bcc elemental tantalum; MACE-MPA-0 (machine-learned potential); compression modulus: 203 GPa; vs lab value: bulk modulus 200 GPa (bcc)
Si2CGe (space group P3m1), (11-20) surface, 8.6 Å film; GGA-PBE; electronic density of states near the Fermi level (within about 0.2 eV): 0.190 states/eV per atom